First-principles data

When a (0 1 0)-oriented Ni5Si surface in Cmmm (15.3 Å thin film) is calculated with PBEsol, the calculated electronic band gap is 0.00 eV.
When a (1 1 0)-oriented BaH4Mg surface in Cmcm (3.9 Å thin film) is calculated with HSE06, the calculated electronic band gap is 3.86 eV.
When the (010) surface of Zn5SeTe4 in Cm (4.2 Å film) is calculated with HSE06, the calculated electronic band gap is 3.30 eV.
When Co6NiPd in Pmm2 is calculated with HSE06, the calculated electronic band gap is 0.00 eV.
We ran TASK on the (100) surface of Pt4CuSn in C2/m (8.8 Å film) and found that its calculated electronic band gap is 0.00 eV.
When a (1 1 0)-oriented AlY2Zn surface in Fm-3m (12.6 Å thin film) is calculated with HISS, the calculated electronic band gap is 0.00 eV.
We ran r2SCAN on AlSb in P63/mmc and found that its calculated electronic band gap is 0.00 eV. When AlSb (F-43m) is measured, the band gap is 1.63 eV (300 K, bulk).
When a 2D sheet of S8VZr3 in R-3m (layer count 1) is calculated with PBEsol+SOC, the calculated electronic band gap is 0.00 eV.